Relaxed structures from a DFT study of Ge on Ga's site at the perfect basal screw dislocation in GaN (P63mc)

They can include metastable forms and reference structures, such as a clean host or a free molecule. Learned potentials proposed many of the starting structures, and made any amorphous part.

The defect in the dipole's cell (Ga287GeN288), relaxed in r2SCAN:
576
Lattice="16.6421 -15.5336 1.5917 16.5744 15.5336 -1.592 0 0 12.7345" pbc="T T T"
N 23.267 7.443 -0.687
Ga 10.366 8.081 -0.626
N 12.208 7.449 -0.474
Ga 21.433 8.093 -0.515
N 21.434 10.042 -0.497
Ga 12.211 10.667 -0.487
N 21.429 4.874 -0.403
Ga 12.219 5.499 -0.416
N 17.74 7.458 -0.407
Ga 15.897 8.093 -0.398
N 15.901 10.041 -0.402
Ga 17.739 10.682 -0.397
N 15.906 4.864 -0.312
Ga 17.734 5.513 -0.317
N 17.735 12.631 -0.323
Ga 15.896 13.267 -0.298
N 12.206 2.262 -0.182
Ga 21.417 2.931 -0.233
N 17.735 2.275 -0.141
Ga 15.892 2.915 -0.145
N 15.93 -0.317 0.136
Ga 17.756 0.326 0.117
N 21.448 -0.317 0.206
Ga 12.239 0.317 0.181
N 3.86 2.276 0.208
Ga 29.742 2.912 0.19
N 17.768 -2.901 0.325
Ga 15.927 -2.269 0.3
Ga 23.261 0.342 0.302
N 25.998 2.247 0.342
N 12.245 -2.918 0.39
Ga 21.463 -2.277 0.423
N 10.429 -0.325 0.376
Ga 10.411 -2.268 0.532
N 23.298 -2.895 0.633
Ga 7.61 2.903 0.562
N 7.614 4.853 0.612
Ga 26.054 5.492 0.627
N 10.403 -5.499 0.652
Ga 23.309 -4.853 0.658
N 27.014 -5.5 0.94
Ga 6.7 -4.847 0.937
Ga 24.203 8.088 0.884
N 6.69 -2.895 0.963
Ga 24.224 2.902 1.034
N 24.221 4.852 0.981
Ga 9.444 5.489 0.966
N 9.432 7.442 0.952
Ga 27.023 -2.271 1.06
N 20.501 7.46 1.09
Ga 13.135 8.086 1.125
N 13.139 10.034 1.11
Ga 20.504 10.682 1.113
N 28.855 -2.919 1.203
Ga 4.854 -2.269 1.175
N 27.038 -0.326 1.212
N 9.394 2.248 1.245
N 13.149 4.858 1.2
Ga 20.498 5.516 1.194
N 14.977 7.452 1.193
Ga 18.661 8.098 1.179
N 18.664 10.046 1.186
Ga 14.976 10.676 1.192
Ga 6.644 0.352 1.317
N 18.664 4.872 1.276
Ga 14.98 5.503 1.267
N 14.976 12.624 1.278
Ga 18.659 13.269 1.277
N 4.837 -0.319 1.391
Ga 28.851 0.316 1.409
N 20.468 2.273 1.376
Ga 13.136 2.911 1.399
Ga 18.644 2.925 1.436
N 32.536 -0.318 1.454
Ga 1.148 0.329 1.48
N 14.974 2.27 1.461
N 15 -13.263 1.721
N 18.686 -0.316 1.731
Ga 14.999 0.321 1.712
Ga 18.68 -12.611 1.751
N 13.176 -0.323 1.787
Ga 20.509 0.334 1.751
N 28.813 2.261 1.773
Ga 4.794 2.926 1.84
N 18.698 -10.661 1.911
Ga 15.016 -10.031 1.919
N 15.008 -2.909 1.907
Ga 18.691 -2.269 1.91
Ga 26.99 2.908 1.936
N 13.18 -10.675 1.984
Ga 20.535 -10.021 1.999
N 15.008 -8.08 1.992
Ga 18.695 -7.439 2.008
N 18.697 -5.488 1.999
Ga 15.008 -4.859 1.993
N 20.529 -2.902 2.013
Ga 13.168 -2.272 1.955
N 24.293 -0.316 2.027
Ga 9.444 0.319 1.96
N 6.59 2.243 2.025
N 20.534 -8.072 2.096
Ga 13.168 -7.447 2.059
N 13.17 -5.499 2.074
Ga 20.538 -4.857 2.074
N 9.464 -8.091 2.232
N 9.462 -2.906 2.165
Ga 24.25 -2.262 2.235
N 26.997 4.851 2.176
Ga 6.664 5.489 2.193
Ga 24.237 -7.451 2.302
N 24.243 -5.494 2.271
Ga 9.472 -4.855 2.257
N 7.633 -5.493 2.507
Ga 26.082 -4.86 2.519
Ga 7.64 -2.255 2.545
N 23.268 7.443 2.496
N 26.072 -2.909 2.61
N 10.39 4.85 2.598
Ga 23.273 5.492 2.582
Ga 10.366 8.081 2.558
N 12.209 7.449 2.71
Ga 21.433 8.095 2.668
N 21.435 10.044 2.689
Ga 12.212 10.667 2.696
N 3.922 -2.902 2.766
Ga 29.78 -2.273 2.821
N 7.687 -0.312 2.756
Ga 26.058 0.317 2.811
N 23.195 2.236 2.751
Ga 10.379 2.906 2.834
N 21.43 4.873 2.78
Ga 12.22 5.499 2.768
N 17.739 7.458 2.777
Ga 15.897 8.093 2.786
N 15.901 10.041 2.782
Ga 17.739 10.682 2.787
Ga 21.404 2.924 2.936
N 15.906 4.864 2.872
Ga 17.738 5.511 2.862
N 17.735 12.631 2.861
Ga 15.896 13.267 2.886
N 2.077 -0.315 3.047
N 29.784 -0.324 2.986
Ga 3.901 0.34 3.031
N 12.208 2.262 3.001
N 17.727 2.274 3.049
Ga 15.892 2.915 3.04
Ga 31.609 0.322 3.064
N 17.757 -13.259 3.32
Ga 15.926 -12.618 3.328
N 15.928 -0.319 3.321
Ga 17.754 0.325 3.297
N 21.446 -0.32 3.39
Ga 12.239 0.317 3.364
N 3.86 2.276 3.391
Ga 29.746 2.912 3.374
N 15.938 -10.669 3.497
Ga 17.774 -10.025 3.509
N 17.767 -2.904 3.508
Ga 15.928 -2.27 3.483
Ga 23.256 0.345 3.473
N 26.004 2.247 3.525
N 21.463 -10.656 3.592
Ga 12.256 -10.033 3.6
N 17.771 -8.075 3.593
Ga 15.931 -7.443 3.583
N 15.933 -5.492 3.586
Ga 17.771 -4.856 3.582
N 12.245 -2.918 3.573
Ga 21.463 -2.275 3.604
N 10.43 -0.324 3.56
N 12.24 -8.083 3.658
Ga 21.466 -7.444 3.702
N 21.47 -5.489 3.681
Ga 12.243 -4.865 3.671
Ga 10.412 -2.268 3.715
Ga 7.61 2.903 3.745
Ga 10.4 -7.449 3.809
N 10.403 -5.498 3.836
Ga 23.31 -4.852 3.841
N 23.299 -2.895 3.815
N 7.614 4.853 3.795
Ga 26.056 5.494 3.808
N 23.303 -8.09 3.873
N 27.014 -5.5 4.124
Ga 6.7 -4.846 4.121
N 6.69 -2.893 4.147
Ga 9.444 5.489 4.149
N 9.432 7.443 4.135
Ga 24.204 8.089 4.064
Ga 27.023 -2.272 4.242
Ga 24.23 2.905 4.195
N 24.222 4.853 4.163
N 20.501 7.46 4.276
Ga 13.135 8.086 4.309
N 13.139 10.034 4.294
Ga 20.504 10.681 4.297
N 28.855 -2.919 4.386
Ga 4.854 -2.269 4.358
N 27.038 -0.326 4.394
N 9.394 2.248 4.428
N 13.149 4.858 4.384
Ga 14.981 5.503 4.45
Ga 20.499 5.515 4.368
N 14.977 7.452 4.378
Ga 18.661 8.098 4.361
N 18.664 10.045 4.37
Ga 14.976 10.676 4.375
Ga 6.644 0.351 4.501
N 18.666 4.871 4.46
N 14.975 12.624 4.462
Ga 18.659 13.269 4.461
N 4.837 -0.319 4.574
N 32.536 -0.318 4.639
Ga 28.851 0.316 4.592
N 14.974 2.269 4.648
N 20.468 2.272 4.581
Ga 13.136 2.911 4.584
Ga 18.645 2.923 4.618
Ga 1.148 0.329 4.664
N 15.003 -13.264 4.906
Ga 18.679 -12.612 4.935
N 18.685 -0.318 4.914
Ga 14.998 0.32 4.894
Ga 20.508 0.332 4.931
N 13.176 -0.323 4.971
N 28.815 2.261 4.956
Ga 4.795 2.926 5.023
N 18.697 -10.661 5.095
Ga 15.017 -10.031 5.103
N 15.008 -2.909 5.091
Ga 13.168 -2.272 5.138
Ga 18.691 -2.271 5.092
Ga 9.444 0.319 5.143
Ga 26.994 2.909 5.116
N 13.181 -10.675 5.167
Ga 20.535 -10.021 5.182
N 15.008 -8.08 5.175
Ga 13.169 -7.447 5.243
Ga 18.695 -7.439 5.192
N 18.697 -5.487 5.183
Ga 15.008 -4.859 5.176
N 20.53 -2.901 5.196
N 24.293 -0.314 5.213
N 6.59 2.243 5.209
N 20.534 -8.072 5.279
N 13.17 -5.498 5.258
Ga 20.538 -4.857 5.256
N 9.463 -2.906 5.349
N 9.464 -8.09 5.416
Ga 9.472 -4.855 5.44
Ga 24.251 -2.261 5.416
N 26.998 4.851 5.359
Ga 6.664 5.489 5.377
Ga 24.237 -7.45 5.486
N 24.243 -5.493 5.455
N 7.633 -5.493 5.691
Ga 26.082 -4.86 5.702
Ga 7.64 -2.255 5.729
N 23.268 7.445 5.679
Ga 10.366 8.082 5.741
N 26.072 -2.908 5.793
N 10.39 4.85 5.781
Ga 23.277 5.498 5.759
N 7.687 -0.313 5.94
N 23.198 2.235 5.939
N 12.208 7.45 5.893
Ga 21.432 8.093 5.851
N 21.434 10.042 5.874
Ga 12.211 10.667 5.88
N 3.922 -2.902 5.95
Ga 29.779 -2.273 6.005
Ga 26.057 0.314 5.991
Ga 10.377 2.906 6.017
N 21.433 4.876 5.965
Ga 12.219 5.499 5.951
Ga 17.737 5.511 6.042
N 17.74 7.457 5.962
Ga 15.897 8.093 5.969
N 15.902 10.041 5.966
Ga 17.739 10.682 5.971
N 17.735 12.63 6.045
Ga 21.42 2.933 6.106
N 15.908 4.862 6.056
Ga 15.896 13.267 6.069
N 2.077 -0.315 6.231
N 29.782 -0.324 6.171
Ga 3.901 0.34 6.215
Ga 31.608 0.322 6.248
N 12.206 2.262 6.184
N 17.737 2.272 6.24
Ga 15.893 2.913 6.224
N 17.757 -13.259 6.505
Ga 15.926 -12.618 6.513
N 15.928 -0.318 6.505
Ga 12.239 0.317 6.548
Ga 17.754 0.321 6.479
N 21.443 -0.314 6.577
N 3.86 2.276 6.575
Ga 29.744 2.912 6.56
N 15.938 -10.669 6.681
Ga 17.774 -10.025 6.693
N 17.767 -2.903 6.692
Ga 15.927 -2.27 6.667
N 10.43 -0.325 6.744
Ga 23.257 0.344 6.659
N 26.009 2.248 6.708
N 21.463 -10.656 6.776
Ga 12.257 -10.033 6.783
N 12.24 -8.083 6.842
N 17.771 -8.074 6.777
Ga 15.931 -7.443 6.767
N 15.933 -5.492 6.77
Ga 17.771 -4.856 6.766
N 12.245 -2.918 6.757
Ga 21.463 -2.276 6.786
Ga 21.466 -7.443 6.885
N 21.47 -5.488 6.865
Ga 12.243 -4.865 6.855
Ga 10.412 -2.268 6.899
Ga 7.61 2.903 6.929
Ga 10.401 -7.447 6.992
N 10.403 -5.498 7.019
Ga 23.31 -4.85 7.024
N 23.299 -2.89 7
N 7.614 4.854 6.979
Ga 26.065 5.498 6.991
N 23.303 -8.09 7.056
Ga 24.203 8.085 7.25
N 27.013 -5.499 7.308
Ga 6.7 -4.848 7.305
N 6.69 -2.895 7.332
Ga 24.251 2.924 7.348
N 24.224 4.858 7.344
Ga 9.444 5.489 7.332
N 9.432 7.443 7.319
Ga 27.022 -2.271 7.426
Ga 4.854 -2.269 7.542
Ga 20.492 5.51 7.543
N 20.503 7.449 7.464
Ga 13.134 8.087 7.492
Ga 18.66 8.096 7.546
N 13.139 10.035 7.477
Ga 20.505 10.683 7.48
N 28.854 -2.919 7.57
N 27.032 -0.324 7.579
N 9.394 2.248 7.611
N 13.148 4.859 7.567
N 18.666 4.868 7.646
Ga 14.98 5.503 7.633
N 14.977 7.452 7.561
N 18.666 10.043 7.554
Ga 14.976 10.676 7.559
N 14.975 12.625 7.645
Ga 18.659 13.269 7.645
Ga 6.644 0.352 7.684
N 4.837 -0.319 7.758
N 32.536 -0.318 7.822
Ga 1.148 0.329 7.848
Ga 28.847 0.316 7.777
N 14.971 2.269 7.829
N 20.493 2.287 7.813
Ga 13.134 2.911 7.766
Ga 18.627 2.926 7.811
N 15.001 -13.264 8.09
Ga 18.68 -12.611 8.119
N 18.685 -0.314 8.1
Ga 14.997 0.32 8.079
Ga 20.511 0.301 8.127
N 28.809 2.261 8.142
N 13.176 -0.324 8.155
Ga 4.795 2.927 8.207
N 18.698 -10.66 8.279
Ga 15.017 -10.031 8.287
N 15.008 -2.909 8.275
Ga 13.168 -2.273 8.322
Ga 18.689 -2.273 8.276
Ga 9.444 0.319 8.327
Ga 26.988 2.909 8.307
N 13.18 -10.675 8.352
Ga 20.535 -10.021 8.366
N 15.008 -8.08 8.359
Ga 13.169 -7.446 8.427
Ga 18.694 -7.439 8.376
N 13.171 -5.498 8.442
N 18.697 -5.487 8.367
Ga 15.008 -4.859 8.36
Ga 20.538 -4.859 8.439
N 20.529 -2.901 8.379
N 24.281 -0.296 8.405
N 6.59 2.243 8.392
N 20.534 -8.071 8.462
N 9.462 -2.908 8.533
N 26.996 4.851 8.545
N 9.464 -8.089 8.6
N 24.243 -5.493 8.637
Ga 9.472 -4.856 8.625
Ga 24.248 -2.255 8.601
Ga 6.664 5.489 8.56
Ga 24.237 -7.45 8.669
N 7.632 -5.497 8.876
Ga 26.081 -4.857 8.886
Ga 7.64 -2.255 8.912
N 23.261 7.428 8.865
Ga 10.366 8.082 8.924
N 26.069 -2.903 8.977
N 10.389 4.85 8.965
Ga 23.293 5.484 8.951
Ga 21.432 8.097 9.036
N 3.922 -2.902 9.134
N 7.687 -0.312 9.123
Ga 12.219 5.499 9.134
N 12.208 7.45 9.077
N 17.738 7.458 9.144
N 15.901 10.041 9.149
N 21.435 10.042 9.056
Ga 12.211 10.668 9.063
Ga 29.779 -2.273 9.188
Ga 26.053 0.318 9.178
N 23.131 2.251 9.162
Ga 10.377 2.906 9.201
N 21.426 4.808 9.157
N 15.906 4.864 9.239
Ga 17.733 5.515 9.229
Ga 15.895 8.094 9.152
Ga 17.739 10.681 9.154
N 17.735 12.63 9.228
Ge 21.403 2.917 9.307
Ga 15.896 13.267 9.253
N 2.077 -0.315 9.414
N 29.782 -0.323 9.353
Ga 3.901 0.341 9.398
Ga 31.608 0.322 9.431
N 12.206 2.262 9.368
N 17.722 2.273 9.418
Ga 15.883 2.915 9.407
N 17.757 -13.259 9.688
Ga 15.926 -12.618 9.697
N 15.928 -0.318 9.689
Ga 12.238 0.317 9.731
Ga 17.751 0.324 9.666
Ga 29.744 2.912 9.743
N 21.444 -0.33 9.764
N 3.86 2.276 9.759
N 15.938 -10.669 9.865
Ga 17.774 -10.025 9.876
N 12.245 -2.918 9.94
N 17.768 -2.9 9.878
Ga 15.926 -2.27 9.851
N 10.429 -0.325 9.927
Ga 23.255 0.317 9.874
N 25.972 2.249 9.888
N 21.463 -10.656 9.959
Ga 12.257 -10.033 9.968
N 12.24 -8.084 10.026
N 17.771 -8.075 9.96
Ga 15.931 -7.442 9.951
N 15.933 -5.491 9.954
N 21.469 -5.488 10.049
Ga 12.243 -4.865 10.039
Ga 17.771 -4.855 9.951
Ga 21.461 -2.29 9.973
Ga 21.466 -7.443 10.069
Ga 10.411 -2.268 10.083
Ga 7.61 2.903 10.112
N 23.303 -8.089 10.24
Ga 10.401 -7.448 10.178
N 10.403 -5.499 10.203
Ga 23.311 -4.853 10.208
N 23.299 -2.894 10.182
N 7.614 4.854 10.163
Ga 26.057 5.492 10.178
Ga 24.201 8.085 10.435
N 27.013 -5.498 10.49
Ga 6.701 -4.845 10.488
N 6.689 -2.894 10.515
N 24.218 4.849 10.534
Ga 9.444 5.489 10.516
N 9.432 7.443 10.502
Ga 27.021 -2.269 10.61
Ga 24.219 2.902 10.606
N 20.504 7.448 10.637
Ga 4.854 -2.268 10.725
N 14.976 7.453 10.744
Ga 13.134 8.087 10.676
Ga 18.66 8.096 10.729
N 13.139 10.035 10.66
N 18.666 10.043 10.737
Ga 14.976 10.676 10.743
Ga 20.505 10.683 10.664
N 28.853 -2.918 10.753
N 27.033 -0.321 10.761
N 9.394 2.248 10.795
N 13.148 4.859 10.75
N 18.661 4.873 10.827
Ga 14.979 5.504 10.817
Ga 20.489 5.514 10.761
N 14.975 12.625 10.829
Ga 18.659 13.27 10.828
N 4.837 -0.319 10.941
Ga 6.644 0.352 10.868
N 20.495 2.301 10.888
N 32.536 -0.318 11.005
Ga 1.148 0.329 11.031
Ga 28.848 0.316 10.959
N 14.97 2.27 11.014
Ga 13.133 2.912 10.951
Ga 18.629 2.932 10.981
N 15.001 -13.264 11.273
Ga 18.68 -12.611 11.302
N 13.175 -0.323 11.339
N 18.691 -0.306 11.282
Ga 14.997 0.321 11.263
Ga 20.516 0.317 11.304
N 28.805 2.262 11.321
Ga 4.795 2.927 11.391
N 13.181 -10.675 11.536
N 18.698 -10.661 11.462
Ga 15.017 -10.031 11.47
Ga 20.535 -10.021 11.55
N 15.008 -8.08 11.543
Ga 15.008 -4.859 11.544
N 15.007 -2.909 11.459
Ga 13.168 -2.272 11.506
Ga 18.691 -2.268 11.461
Ga 9.444 0.319 11.51
Ga 26.982 2.908 11.488
N 20.534 -8.071 11.646
Ga 13.168 -7.447 11.611
Ga 18.694 -7.44 11.559
N 13.171 -5.499 11.625
N 18.697 -5.488 11.551
Ga 20.537 -4.859 11.626
N 20.528 -2.903 11.566
N 24.288 -0.317 11.582
N 6.59 2.243 11.576
N 9.462 -2.907 11.716
N 26.995 4.85 11.728
Ga 6.664 5.488 11.744
N 9.462 -8.092 11.782
N 24.243 -5.493 11.822
Ga 9.471 -4.856 11.808
Ga 24.25 -2.266 11.787
Ga 24.237 -7.45 11.853
N 7.632 -5.497 12.057
Ga 26.082 -4.859 12.07
Ga 7.64 -2.255 12.096
N 10.39 4.85 12.148
Ga 23.275 5.495 12.139
N 26.072 -2.907 12.161
N 3.922 -2.902 12.317
N 7.687 -0.312 12.307
N 23.198 2.236 12.308
Ga 29.779 -2.272 12.372
Ga 26.058 0.318 12.365
Ga 10.377 2.906 12.385
N 29.783 -0.323 12.536
N 2.077 -0.315 12.597
Ga 3.901 0.341 12.582
Ga 31.608 0.322 12.615
N 17.757 -13.259 12.872
Ga 15.926 -12.618 12.88
N 15.938 -10.669 13.048
N 21.463 -10.656 13.143
Ga 17.774 -10.025 13.06
N 17.771 -8.075 13.144
Ga 15.931 -7.442 13.135
N 15.933 -5.492 13.137
Ga 17.771 -4.855 13.134
Ga 12.255 -10.033 13.151
N 12.239 -8.084 13.209
N 21.469 -5.49 13.233
Ga 12.243 -4.865 13.222
Ga 21.466 -7.444 13.253
N 23.303 -8.09 13.424
Ga 10.399 -7.449 13.361
